DFT results

Q: What does HSE06 give for Li2WSiN4 [I-4]?
A: The calculated band gap is 3.77 eV.

Task: estimate the DD-RSH-CAM with spin-orbit coupling result for Be2SSe [Pna2_1].
Answer: calculated band gap 4.78 eV

Task: estimate the HSE06 result for Ti3TaFe2NiIrAs4 [P2].
Answer: calculated band gap 1.21 eV

Q: What does r²SCAN+U give for F6MnV2 [C2/m]?
A: The calculated band gap is 2.30 eV.

Task: estimate the HSE06 result for ilmenite lithium metaniobate.
Answer: calculated band gap 5.61 eV
In the lab, LiNbO3 (R3c) shows an optical gap of 3.81 eV (powder, direct allowed Tauc fit, UV-Visible Tauc plot).

Q: What does HSE06 give for massicot (plumbous oxide)?
A: The calculated band gap is 3.05 eV.
Experimentally, PbO (Pbcm) has a band gap of 2.8 eV (massicot (β), approximate value).

Task: estimate the HSE06 result for Tl2MgS4 [Fd-3m].
Answer: calculated band gap 1.41 eV

Task: estimate the r2SCAN result for CdF5Ga [C2/c].
Answer: calculated band gap 4.89 eV